DFT results

yttrium gold silicide (YAuSi) in P-62m, #189
functional: PET-OMat-S (machine-learned potential)
elastic constant C44: 54.28 GPa
Poisson's ratio (Hill average): 0.311
longitudinal speed of sound in a polycrystal: 4.182 km/s
transverse speed of sound in a polycrystal: 2.189 km/s
elastic Debye temperature: 269.4 K